{"compound": "Cd1 S3 Te1 Zn3", "space_group": "P3m1", "system": "under uniaxial strain of -0.75% in the [1-100] direction", "method": "Stillinger-Weber (force field)", "lowest optical phonon at the zone centre (negative if imaginary) [cm⁻¹]": 56.82}
{"compound": "SrLaZnIn", "space_group": "F-43m", "method": "sX-LDA", "calculated band gap [eV]": 0.00}
{"compound": "LaPdBi2", "space_group": "P4/nmm", "method": "GGA-PBEsol", "lowest optical phonon at the zone centre (negative if imaginary) [cm⁻¹]": 18.98}
{"compound": "Be2 Cd2 S3 Se1", "space_group": "Pm", "method": "GGA-PBEsol", "shear modulus (Hill average) [GPa]": 31.32, "Young's modulus (Hill average) [GPa]": 81.79, "Poisson's ratio (Hill average)": 0.306, "longitudinal speed of sound in a polycrystal [km/s]": 5.013, "transverse speed of sound in a polycrystal [km/s]": 2.652}
{"compound": "P1 Si1 Ta2", "space_group": "P4mm", "method": "r²SCAN", "remark": "doubtful: two programs disagree under PBEsol", "resistivity from phonons at 300 K (along c) [μΩ cm]": 70.25}
{"compound": "hafnium titanium gallium nitride HfTi3Ga2N2", "space_group": "P3m1", "method": "SevenNet-0 (machine-learned potential)", "shear modulus (Hill average) [GPa]": 53.29, "Young's modulus (Hill average) [GPa]": 143.2, "elastic constant C11 [GPa]": 230.6, "elastic constant C12 [GPa]": 116.8, "elastic constant C13 [GPa]": 115.9, "elastic constant C33 [GPa]": 216.2}
{"compound": "Mg3Sc4Rh", "space_group": "P4/mmm", "method": "SevenNet-0 (machine-learned potential)", "remark": "doubtful: it relaxed to a cell whose proportions differ from the given one's by over 8%", "lowest optical phonon at the zone centre (negative if imaginary) [cm⁻¹]": 50.51}
{"compound": "Zr3VO", "space_group": "Pm-3m", "method": "GGA-PBEsol", "lowest optical phonon at the zone centre (negative if imaginary) [cm⁻¹]": 151.3}
{"compound": "CaMnSi2O6", "space_group": "R-3", "system": "-1% uniaxial strain along [11-20]", "method": "DFT-LDA", "largest spin moment on one atom [μB]": 4.557}
{"compound": "Cu2 Ni1 O4 Si1", "space_group": "P2/m", "method": "GGA-PBEsol", "net moment [μB per atom]": 0.25}
{"compound": "magnesium mercury sulfide Mg3HgS4", "space_group": "Cmmm", "system": "+1.8% shear, axes [100] and [010]", "method": "HSE", "calculated smallest direct gap [eV]": 1.149, "energy relative to the unstrained cell [meV/atom]": 0.860, "shear stress [GPa]": 0.826}
{"compound": "Hg1 Sc2 Se2 Te2", "space_group": "C2", "method": "GGA-PBEsol", "volume [Å³ per atom]": 31.6}
{"compound": "Cd1 Mg4 S4 Se1", "space_group": "I-4m2", "method": "DD-r2SCANH", "calculated smallest direct gap [eV]": 4.567}
{"compound": "intermetallic TiCd2", "space_group": "P4/nmm", "system": "using the TiAg2 cell parameters", "method": "HISS", "calculated band gap [eV]": 0.00}
{"compound": "strontium nickel arsenide SrNi2As2", "space_group": "I4/mmm", "method": "GGA-PBEsol", "density of states within about 0.2 eV of the Fermi level [states/eV per atom]": 0.548, "Drude plasma energy (mean over directions) [eV]": 4.531, "Drude plasma energy (in the basal plane) [eV]": 4.227, "Drude plasma energy (along c) [eV]": 5.085, "resistivity times mean free path, ρλ (mean over directions) [10⁻¹⁶ Ω m²]": 12.93, "resistivity times mean free path, ρλ (in the basal plane) [10⁻¹⁶ Ω m²]": 14.04}
{"compound": "PbS2", "space_group": "Pnnm", "method": "SCAN", "calculated smallest direct gap [eV]": 1.107}